First-principles data

| crystal | symmetry | case | method | remark | result |
|---|---|---|---|---|---|
| In3NiPd | P3m1, #156 | ε_[0001] = -1.5%, uniaxial | PBEsol | doubtful | elastic strain energy 2.513 meV/atom |
| Ge3N4 | I-43d, #220 | under biaxial strain of -1.5% in the (110) plane | MACE-MPA-0 (machine-learned potential) | - | elastic strain energy 6.090 meV/atom; half-trace of the in-plane stress tensor (compression negative) -5.609 GPa |